TaIrSi (space group Pnma), substitutional vanadium on the tantalum site, 1 in 8 | HSE06 | density of states within about 0.4 eV of the Fermi level 0.190 states/eV per atom
lacunar spinel V$_4$GaSe$_8$ (space group F$\bar{4}$3m), substitutional iron on the vanadium site, 25% Fe | rMS-RPBEl | density of states within about 0.4 eV of the Fermi level 0.390 states/eV per atom | spin polarisation near the Fermi level 34.86 % | net spin moment of the cell 3.998 μB | largest spin moment on one atom 1.233 μB
Zr$_5$Ga$_2$Sb (space group Fmmm) | AM05 | density of states within about 0.4 eV of the Fermi level 1.140 states/eV per atom
CaV$_2$O$_6$ (calcium metavanadate) (space group C2/c) | BEEF-vdW (remark: doubtful: it includes the strain energy of another functional's geometry) | energy of formation -2.68 eV per atom [measured: CaV2O6 (C2/m): formation enthalpy = -2329.3 kJ/mol (single crystal, 298 K)]
Al (aluminum), film with its surfaces parallel to the (001) planes, about 12 Å thick, with Nb for the outermost Al | GGA-PBEsol | mean distance to the nearest neighbour 2.810 Å | height between the outermost atoms 10.15 Å | distance from a replaced site to the nearest atom of the rest of the film 2.795 Å
m-zirconia, substitutional manganese on the zirconium site, 1 in 8 | GGA-PBEsol | net spin moment of the cell 3 μB | largest spin moment on one atom 2.504 μB
Ta2Nb9 (space group C2/m), (001) surface, 6.2 Å film | HSE06 | computed band gap 0.00 eV
Pb5CdSe3Te3 (space group Pmm2), neutral Pb vacancy (site 5 of 5), 24-atom cell, from the pure elements | HSE06 (remark: doubtful: it includes the strain energy of another functional's geometry) | defect formation energy 2.16 eV
Ir$_3$Rh(111) slab (space group Pm$\bar{3}$m), 8.8 Å film | GGA-PBEsol (remark: doubtful) | density of states within about 0.2 eV of the Fermi level 1.137 states/eV per atom
LaYInGa, film with its surfaces parallel to the (110) planes, about 8 Å thick, with Sn for the outermost In | MGGAC | density of states within about 0.2 eV of the Fermi level 0.569 states/eV per atom
AuInTe$_2$ (space group Pbcn), neutral antisite tellurium on the indium sublattice, 32-atom cell | r²SCAN+D3(BJ) | mean outward shift of the defect site's first shell of neighbours 0.201 Å | largest shift of a host atom 0.570 Å
TaMoSe$_4$ (space group Pmma), two-dimensional structure, 3 layers | HSE06+D3(BJ) | computed band gap 0.00 eV
Na$_2$CdSiSe$_4$(100) slab (space group I$\bar{4}$), 6.7 Å film | PET-MAD-S 1.6 (machine-learned potential) | surface energy 0.34 J/m²
Bi$_5$SbS$_3$Te$_6$, neutral sulfur vacancy (site 1 of 3) in a sheet, 30-atom cell | LDA (remark: doubtful: the cells may differ in a second way, such as a distortion that only some of them made, so their differences needn't come from the stated change) | ionization potential 5.09 eV
WRh$_5$(10$\bar{1}$0) slab (space group P$\bar{6}$2m), 4.1 Å film | GGA-PBEsol | density of states within about 0.2 eV of the Fermi level 1.633 states/eV per atom
Ba$_2$ZnIn, film with its surfaces parallel to the (110) planes, about 14 Å thick | r²SCAN | work function 2.57 eV
MnPd$_7$ (space group Fm$\bar{3}$m), neutral hydrogen interstitial defect, 32-atom cell, Pd-rich | GGA-PBEsol (remark: not the ground state) | defect formation energy -0.22 eV
SrY$_2$O$_4$ (strontium yttrium oxide) (space group Fd$\bar{3}$m), substitutional indium on the yttrium site, 1 in 8 | r²SCAN | lattice constant a 9.743 Å | mean distance from the doped site to its 6 nearest neighbours 2.235 Å | change in volume per atom -1.134 %
Ga$_4$BAs$_3$Sb$_2$(11$\bar{2}$0) slab (space group R3m), 6.0 Å film | MACE-MPA-0 (machine-learned potential) (remark: doubtful: this method may have relaxed the cell to another structure than the given one) | surface energy 0.44 J/m²
V6CoPd (space group Pm-3), neutral Pd-on-Co antisite, 32-atom cell | MS-B86bl | density of states within about 0.4 eV of the Fermi level 1.204 states/eV per atom
Cs2BaI4 (space group C2/m), (010) surface, 10.1 Å film | LDA (remark: doubtful: it includes the strain energy of another functional's geometry) | surface energy 0.22 J/m²
BaCaPt2Ga2 (space group P-3m1), (11-20) surface, 8.8 Å film | vdW-DF (remark: doubtful: it includes the strain energy of another functional's geometry) | surface energy 0.84 J/m²
Nb$_{14}$VSn (space group P4/mmm) | optB88-vdW | density of states within about 0.4 eV of the Fermi level 1.167 states/eV per atom
MnFe$_2$Co$_3$(010) slab (space group Cmmm), 4.0 Å film | MEAM (force field) | surface energy 2.11 J/m²